DFT results

3C-SiC [F-43m, cubic], Na at an interstitial site (Na_i), q = +1, defect density 1×10²⁰ cm⁻³, without phonon-carrier scattering by PBEsol (partly with r2SCAN force constants) + T-matrix and Boltzmann transport (remark: the same calculation in r2SCAN missed its lab check on dopants that give free carriers; the defect's scattering is probably a little low) => average inverse phonon lifetime due to defects at 2 THz 0.18 ns⁻¹, average inverse phonon lifetime due to defects at 3 THz 1.1 ns⁻¹, average inverse phonon lifetime due to defects at 4 THz 4.4 ns⁻¹, average inverse phonon lifetime due to defects at 6 THz 40 ns⁻¹, average inverse phonon lifetime due to defects at 8 THz 120 ns⁻¹, average inverse phonon lifetime due to defects at 12 THz 230 ns⁻¹